Compound; System; Method; Remark; TS Bader partial charge on the reacting Si atom [e]; TS Bader partial charge on the reacting O atom [e]; TS Bader partial charge on the reacting C atom [e]; TS Bader partial charge on the reacting F atom [e]
a-SiO2, 1.4 free OH per square nanometre; ligand transfer O* + COF2 → O-COF* + F*, which hands F to a top Si atom (originally bonded to 4 O), 1.45 nm² supercell; r²SCAN+rVV10; "one patch of a glass that a learned potential made; the site is in a strained three-membered ring; the surface is metastable, as it has a lower form"; 3.34; -1.45; 2.30; -0.67